First-principles data

Zn-doped Σ5 (310)[001] symmetric tilt grain boundary of bcc W, one solute per 0.79 nm² of boundary area; r2SCAN (remark: this method missed its lab check); E_seg,min (from a bulk W substitutional site, negative if bound) -0.61 eV